Simulation summary

Ti occupying an Al site at the coincidence-site-lattice Σ9 (221)[1-10] symmetric tilt boundary in CsCl-type NiAl, areal solute density 1/0.74 nm⁻² by RPBE (remark: not checked against measurements) -> lowest segregation energy, referenced to a substitutional site in bulk NiAl (negative values favour segregation) -0.45 eV
aluminum arsenide, H at an interstitial site (H_i), charge state +1, free-carrier scattering neglected, defect concentration 1 × 10²⁰ cm⁻³, T = 300 K, RTA by r2SCAN + T-matrix and Boltzmann transport (remark: this method missed its lab check on dopants that give free carriers; the defect's scattering is probably a little low; rough, as an atom is too loosely held to be harmonic) -> upper cutoff frequency for 50% of the cumulative phonon thermal conductivity 2.6 THz, Λph at 50% cumulative κph 120 nm
SiI3OCH(CH2N(CH3)2)(CH3) adsorbed on Si-terminated NiSi2(111) by r2SCAN+rVV10//rev-vdW-DF2 (remark: the same calculation in rev-vdW-DF2 missed its lab check on binding energies) -> harmonic free energy of adsorption at 10 Pa and 200 °C 0.15 eV, harmonic free energy of adsorption at 10 Pa and 300 °C 0.47 eV, harmonic free energy of adsorption at 10 Pa and 400 °C 0.79 eV
H interstitial near the Si(001) interface with Al2O3, 6.4 Å into the amorphous Al2O3 from interface 2, the lower (001) face of Si against Al2O3, bonded to 1 O at charge +1, bonded to 2 Al at charge -1 by HISS (remark: one site in one model; shallow levels aren't counted) -> stable defect charge at EF − EV = 0, with EV that of Si 1 e, stable charge state at the Si CBM -1 e
Sc- and Nb-codoped o-HfO2 (Pca2₁), Sc at 3.12% and Nb at 3.12% of the cation sublattice, σ = 0, Hf30ScNbO64 SQS (one configuration), homogeneous P reversal through P4_2/nmc by r2SCAN+rVV10 -> mean displacement of the anion sublattice relative to the cation sublattice 0.571 angstrom, mean effective charge of an anion over its switching displacement -1.95 e
methanol adsorbed on clean Ni(111), molecular adsorption, coverage 1.20 nm⁻² by RPBE -> shortest bond from adsorbate O to surface Ni 2.30 angstrom
SiCl2 adsorbed on Si-terminated TiSi(210) (axes b < c < a) by r2SCAN+rVV10//rev-vdW-DF2 (remark: the same calculation in rev-vdW-DF2 missed its lab check on binding energies) -> harmonic free energy of adsorption at 10 Pa and 200 °C -1.31 eV, harmonic free energy of adsorption at 10 Pa and 300 °C -1.05 eV, harmonic free energy of adsorption at 10 Pa and 400 °C -0.79 eV
amorphous In-Zn mixed oxide with a molar In-to-Zn ratio of 1:3, Zn atom (bonded to 4 O; 2.94 Å from the defect) at interstitial H (charge -1; as H on metal; nearest metals Zn at 1.8 Å, Zn at 1.9 Å, In at 2.1 Å, Zn at 2.9 Å and Zn at 3.0 Å) by r²SCAN (remark: not checked against measurements; a learned potential made the glass; usually not the lowest form at this charge; without the cell's charged background, about 0.2 eV higher per unit of positive charge; with the core hole its sign may differ) -> ΔEB(Zn 1s, initial state) with respect to the pristine-film Zn average -0.10 eV, Zn 1s binding energy shift in the initial-state approximation, relative to the same atom without the defect 0.02 eV
0.5 ML O(3-fold hollow)/Mo(110)-(2×1), surface Mo atom (bonded to 2 O and 10 Mo, and to N of the adsorbate; 1.0 Å below the adsorbate-free surface's top heavy atom) beside intact adsorbed imidazole, adsorbed at a surface density of 0.89 × 10¹⁴ per cm² by RPBE ΔSCF on r2SCAN+rVV10 geometries (remark: its lab check passed, but had no case like this; at best metastable, as a reacted form is lower) -> Mo 3d5/2 BE (vs. EF, one-point calibration to experiment) 228.36 eV, binding energy offset of the molybdenum 3d5/2 photoemission peak from the substrate's own peak 0.47 eV
lone Ta atom on a substrate-free pristine 1H-WSe2 single layer, adsorption minimum, periodically repeated 81-atom sheet by r2SCAN+rVV10 -> HOMO energy relative to the vacuum level on the atom's side -4.31 eV, lowest unoccupied eigenvalue aligned to the electrostatic vacuum potential on the atom's side -3.72 eV
aqueous oxidation of the Si-H bond of Si-H on the dimer of a nine-atom cage cut from Si(100) and capped with H (a cluster model of silicon) by H2O2, explicit solvation by 3 further H2O, 1 mol/L etchant, a pathway other than the lowest identified, oxidation proceeding in one step by PBE0-D3(BJ)/SMD//B3LYP-D4 (remark: this method missed its lab check) -> effective activation Gibbs energy at 25 °C (maximum rise above the lowest preceding minimum, reactants included) 137.0 kJ mol⁻¹
Al3YN4 in Cm, Fe atom occupying an Y lattice site (FeY), alloy with ordered site occupancies by r2SCAN with HSE06 band edges (remark: such peaks were too low in GaN; this method missed its lab check on levels) -> peak photon energy emitted if electron capture by the +1 charge state is radiative 1.97 eV
clean W(110) surface, reaction [O]* + Hf(NMe2)4 → NMe2* + [O]Hf(NMe2)3 (Hf(NMe2)4 = tetrakis(dimethylamido)hafnium) at a full inhibitor layer of butanoic acid (bound by nPrCOOH → C4H7O* + O* + ½ H2; 4.0 per nm²), 1.48 nm² supercell, gas pressure 10 Pa by transition-state theory on optB88-vdW//r2SCAN+rVV10 (remark: not checked against measurements; an upper limit; from a constrained structure, not a true saddle; the final products' energy is unknown; the true top may be higher; with estimated vibrations) -> log10 of the site-normalized net reaction rate in s⁻¹ at 150 °C, with competing channels neglected -17.4, log10 of the site-normalized net reaction rate in s⁻¹ at 250 °C, with competing channels neglected -15.4, log10 of the site-normalized net reaction rate in s⁻¹ at 350 °C, with competing channels neglected -14.0
tin substituting for indium together with added hydrogen near the amorphous HfO2/amorphous In3GaZn2O8 interface, 6.6 Å from interface 1 on the amorphous In3GaZn2O8 side by r²SCAN (remark: one site in one model; not checked against measurements) -> H binding energy with EF at the valence band edge of a-In3GaZn2O8 (free-atom reference, positive = bound) 4.29 eV, energy required to remove the H atom to a free atom, with the Fermi level at midgap of amorphous In3GaZn2O8 3.70 eV, Eb(H) at EF = EC of a-In3GaZn2O8 (vs. free H atom, Eb > 0 means bound) 3.11 eV
otherwise clean InP(001) with the (2×4) mixed-dimer reconstruction, reaction CH3* + H* → CH4(g) (recombinative desorption) at the two atoms of one dimer (In-CH3 and P-H), in-plane supercell area 2.77 nm² by transition-state theory on RPBE//r2SCAN+rVV10 (remark: r2SCAN+rVV10 missed its lab check on barriers) -> log10 of the rate constant in s⁻¹ at 400 °C 1.5, log10 of the rate constant in s⁻¹ at 550 °C 3.5, log10 of the rate constant in s⁻¹ at 700 °C 5.0
a proton bound to N at the 180° domain wall on (10-10) in wurtzite AlN, the zigzag inversion boundary IDB*, charge +1, one defect per 185 Å² of wall, wall moving held flat by PBEsol on r2SCAN+rVV10 geometries (remark: not checked against measurements) -> energy barrier for moving the defect-free domain wall over the same wall area 5.594 eV
gas-phase dissociative electron attachment e⁻ + Mo(NtBu)H → MoH⁻ + NtBu by r2SCAN-D4//ωB97X-D3(BJ) (remark: not checked against measurements; a ground state's spin is unsure) -> 0 K thermochemical limit for the reaction 3.58 eV
AlCl3 adsorbed on the chlorine-terminated Si0.5Ge0.5(100) surface with a (2×1) dimer reconstruction and a single Cl on each dimer atom, molecular adsorption, coverage 0.82 nm⁻² by ωB97M-V//r2SCAN+rVV10 (remark: not checked against measurements; one random arrangement of the alloy) -> adsorption energy relative to ½ Al2Cl6 0.02 eV
HZO in P21, C atom occupying an O lattice site (CO), ordered alloy, lattice site 2a, coordination shell Zr ×2, Hf ×2, O ×4 at avg. 2.38 Å by G₀W₀@r2SCAN + r2SCAN relaxation energies (remark: an unsure finite-size correction; the host's gap may be too narrow; not converged with the cell's size; not checked against measurements) -> trap level Et − Ev (6+/4+) 2.34 eV
single Si antisite atom on the Zr sublattice, 4.3 Å beneath the Si-terminated (021) surface of ZrSi2, axes c < a < b by r2SCAN+rVV10 on rescaled rev-vdW-DF2 geometries (remark: the same calculation in rev-vdW-DF2 missed its lab check on pure metals; reference state: metastable, as a structure with a displaced host atom lies lower) -> energy of the impurity at this site relative to the same kind of site 4.6 Å deep (negative means more stable here) 0.03 eV
NH/C54-TiSi2(131) adlayer (Si/Ti-terminated substrate, axes a < b < c), slab cell with a surface area of 1.11 nm² by optB88-vdW//rev-vdW-DF2 (remark: not checked against measurements; the surface itself rearranges) -> average formation energy per adsorbed species at 10.9 per square nanometre, relative to NH3 and H2 in the gas phase -0.73 eV, average formation energy per adsorbed species at 12.7 per square nanometre, relative to NH3 and H2 in the gas phase -0.68 eV, average formation energy per adsorbed species at 14.5 per square nanometre, relative to NH3 and H2 in the gas phase -0.58 eV, average formation energy per adsorbed species at 16.3 per square nanometre, relative to NH3 and H2 in the gas phase -0.51 eV
dehydrated a-SiO2 (strained, exposed Si sites, 1.4 free OH nm⁻²), N atom (in C8H24N4Ta; bonded to 2 C and Ta; accepting an H bond from O; one of 4 alike) of reacted Ta(NMe2)5 (split into C8H24N4Ta (on O) and C2H6N (on Si)), adsorbed at a surface density of 0.69 × 10¹⁴ per cm² by HSE06 ΔSCF on r2SCAN+rVV10 geometries (remark: its lab check passed, but had no case like this; one small patch, and a learned potential made the glass; the surface is metastable, as it has a lower form; other products may be lower) -> nitrogen 1s ionisation energy referred to the adsorbate-free surface's vacuum level after calibration against a single measured line 403.54 eV
F_O in a-Al2O3 between ruthenium electrodes with (0001) surfaces, within the amorphous Al2O3 layer, d = 8.2 Å from the electrode's outermost plane, interface 1, 3 Al neighbours, 10.5×10¹³ cm^-2 by r²SCAN (remark: one site in one model; includes another atom's leaving its site) -> Bader charge transfer from defect to electrode, in electrons gained by the electrode 0.67, QTAIM atomic charge of F -0.93 e, shortest bond length of the F atom, to Al 1.84 angstrom
the gas-phase reaction Si(NiPr2)(OMe)3 → SiH(OMe)3 + iPrN=CMe2 by transition-state theory on r2SCAN-D4//PBE0-D3(BJ) (remark: not checked against measurements) -> log10 of the high-pressure-limit unimolecular rate constant k∞ in s⁻¹ at 200 °C -17.1, log10 of the high-pressure-limit unimolecular rate constant k∞ in s⁻¹ at 300 °C -11.8, log10 of the high-pressure-limit unimolecular rate constant k∞ in s⁻¹ at 400 °C -8.1
freestanding (011)-oriented ZrO2 thin film 8 cation layers thick, cut from the ferroelectric orthorhombic Pca2_1 phase, [001] polar axis, 1×2 in-plane cell, 3 OH⁻ per 76 Å² cell bound to the positive side, each balanced by one H⁺ bound to the negative side by r2SCAN on r2SCAN+rVV10 geometries (remark: not checked against measurements; includes the effect of the field from its faces' net charge; it may have no barrier to the lower form; rough, as the bare film leaves this phase; only metastable) -> ΔE per surface charge pair added by H2O uptake, vs. the bare slab (negative if favorable) -1.151 eV
hydrogen-passivated Ge(100)-2×1 surface with one hydrogen atom on each dimer atom, etch step (*Ge)2(*GeH)GeH + HF(g) + HF(g) → (*Ge)2(*GeH)GeF + HF(g) + H2(g) (HF replacing H, with a second HF as the proton's relay), A_cell = 1.28 nm² by r2SCAN+rVV10 -> length of the new germanium–fluorine bond in the reaction product 1.77 angstrom
monoclinic (P21/c) HfO2 with Al on 6.25% of the cation sites and compensating vacancies on 1.56% of the O sites, with the dopants filling adjacent cation planes in turn, normal to the polar phase's b axis, stress-free, Hf30Al2O63 cell by r2SCAN+rVV10 (remark: not checked against measurements) -> Hill bulk modulus, BH 177 GPa, GH 91 GPa
Al7InN8 in Cm, B at an interstitial site (B_i), alloy with ordered site occupancies by DD-RSH-CAM (remark: a lower state may be missing; this method missed its lab check) -> highest stable charge state 3 e, lowest stable defect charge state -1 e
platinum in Fm-3m, freestanding 2.94 nm (100) film, thickness 15 ML, temperature 300 K, current direction [011], resolved by atomic-sphere weights by PBEsol -> surface-state fraction GSS/G of the ballistic conductance (states over 75% localised within 5 Å of the surface) 5 %
CuAu-ordered AlGaAs2 in P-4m2, Ti atom occupying a Ga lattice site (TiGa), chemically ordered alloy, growth conditions giving the lowest formation energy, Δμ(Ti) = -1.32 eV, Δμ(Ga) = -0.09 eV with respect to elemental Ti and Ga by r2SCAN with HSE06 band edges (remark: not checked against measurements) -> formation energy in the +1 charge state with the Fermi level at the valence band maximum 0.91 eV, formation energy in the 0 charge state with the Fermi level at the valence band maximum 1.66 eV, formation energy in the -1 charge state with the Fermi level at the valence band maximum 3.15 eV, formation energy (EF = Eg/2) 1.66 eV
the gas-phase reaction Hf(NiPr2)4 → HfH(NiPr2)3 + iPrN=CMe2 by ωB97M-V (remark: not checked against measurements) -> one-step activation enthalpy at 298 K 157.0 kJ mol⁻¹, single-step Gibbs free energy barrier at 298 K and 1 bar 163 kJ mol⁻¹, single-step Gibbs free energy barrier at 500 K and 1 bar 166 kJ mol⁻¹, single-step Gibbs free energy barrier at 700 K and 1 bar 168 kJ mol⁻¹, one-step entropy change on activation at 298 K and 1 bar -21 J/(mol K)
ReAl6 in Cmcm, geometry optimized at the r²SCAN level, axis convention b < a < c by r2SCAN + Boltzmann transport with a constant mean free path (remark: not checked against measurements) -> three-axis average of the transverse orbital MR at a field-mean free path product of 100 T nm 1.2 %, three-axis average of the transverse orbital MR at a field-mean free path product of 1000 T nm 28 %, orbital magnetoresistance with field parallel to current (average of three axes, B times mean free path = 100 T nm) 0.53 %, orbital magnetoresistance with field parallel to current (average of three axes, B times mean free path = 1000 T nm) 14 %